{"compound": "SrZrCu2", "space_group": "P4/mmm", "method": "vdW-DF2", "computed energy gap [eV]": 0.00}